First-principles data

Ni6In2N (P4/mmm) by MS-B86bl -> density of states N(E) averaged over approximately EF ± 0.4 eV 0.737 states/eV per atom
Hf₄AlC₃ (P6₃/mmc), neutral H interstitial defect, 48-atom supercell, elemental reference states by MACE-MPA-0 (machine-learned potential) -> E_form -0.09 eV
In₄BN₂As₃ (Cm) by HSE06 hybrid DFT -> calculated band-gap energy 0.00 eV
CaSn₂S₃ (110) surface (I4/mmm), 11.4 Å slab by r2SCAN+SOC (remark: doubtful: the reference from which the result counts may be unsound) -> E_surf 0.09 J/m2
Ta₄AlC₃ (P6₃/mmc), Au on the Ta site (6-fold site), Au doping level: 12.5% by HSE06 hybrid DFT -> density of states N(E) averaged over approximately EF ± 0.4 eV 0.258 states/eV per atom
TaTiRu₆ (Pmm2) by r2SCAN+rVV10 -> density of states N(E) averaged over approximately EF ± 0.4 eV 0.999 states/eV per atom
Bi₃TeSe₃ (010) surface (P2₁/m), 8.1 Å slab by HSE06 hybrid DFT -> ionization potential (IP) 5.06 eV
Au₂Ag₃ (Fdd2) by r2SCAN meta-GGA -> volume per atom 17.6 Å³/atom
SrCu₂O₂ (I4₁/amd), N on the O site, N doping level: 25% by LDA+U -> total magnetization of the cell 0.915 μ_B, maximum spin magnetic moment on a single atom 0.352 μ_B
Zr₄N, film, in (110) orientation,, around 11 angstroms thick, outermost zirconium swapped out for hafnium by HSE06 hybrid DFT -> calculated band-gap energy 0.00 eV
Y2SiS (I41/amd), (001) surface, 11.3 Å film by r2SCAN+SOC -> density of states N(E) averaged over approximately EF ± 0.2 eV 0.112 states/eV per atom
BaSr2RuO5 (Imm2) by DFT (PBEsol) -> density of states N(E) averaged over approximately EF ± 0.4 eV 0.384 states/eV per atom, spin polarization near the Fermi level -10.14 %, maximum spin magnetic moment on a single atom 0.272 μ_B, formation energy referenced to the Immm phases of Ba₃RuO₅ and Sr₃RuO₅ 35.57 meV/atom
KLi6IrO6 (R-3m), neutral Li vacancy, 28-atom cell by DFT-LDA -> density of states N(E) averaged over approximately EF ± 0.4 eV 0.307 states/eV per atom, spin polarization near the Fermi level -42.54 %, total magnetization of the cell 4.995 μ_B, maximum spin magnetic moment on a single atom 1.294 μ_B
Ga₇PSb₆ (P1), neutral missing Sb atom (site 1 of 6), 28-atom supercell, elemental reference states by mBEEF (remark: doubtful: it includes the strain energy of another functional's geometry) -> E_form 3.17 eV
WIr2Ga (P4/mmm), (110) surface, 10.0 Å film by HSEsol+SOC (remark: doubtful) -> density of states N(E) averaged over approximately EF ± 0.2 eV 0.423 states/eV per atom
MgSc14Hf (P4/mmm), neutral Sc vacancy (site 1 of 5), 32-atom cell by HSE06 hybrid DFT -> density of states N(E) averaged over approximately EF ± 0.4 eV 1.206 states/eV per atom
InGa4Al3N8 (P3m1), neutral N vacancy (site 8 of 8), 48-atom cell, from the pure elements by WC (remark: doubtful: it includes the strain energy of another functional's geometry) -> E_form 5.35 eV
HfTiPt2Se8 (P2/m) by SCAN -> density of states N(E) averaged over approximately EF ± 0.4 eV 0.204 states/eV per atom
CaMg₆Gd (P6̄m2) by HSE06 hybrid DFT -> calculated band-gap energy 0.00 eV
NaCl-type thorium monocarbide by PET-OMat-S (machine-learned potential) -> ΔHf -0.34 eV/atom [experiment: formation enthalpy -125.5 kJ/mol, or -0.6504 eV/atom (cubic, 298 K)]
Mg₂ZnO₃ (Ama2), neutral Mg self-interstitial, 24-atom supercell, elemental reference states by HSE06 hybrid DFT (remark: doubtful: it includes the strain energy of another functional's geometry) -> E_form -0.73 eV
RaSnF6 (R-3), neutral F vacancy, 24-atom cell by r2SCAN meta-GGA (remark: doubtful: two programs disagree under PBEsol) -> maximum spin magnetic moment on a single atom 0.154 μ_B
alpha-copper indium diselenide, Te on the In site, site fraction 1/8 by DFT (PBEsol) -> calculated energy separation between the highest filled and lowest empty states 0.000 eV
Zr₂PtSi₂ (100) surface (P4/mbm), 6.3 Å slab by HSE06 hybrid DFT -> ionization potential (IP) 3.93 eV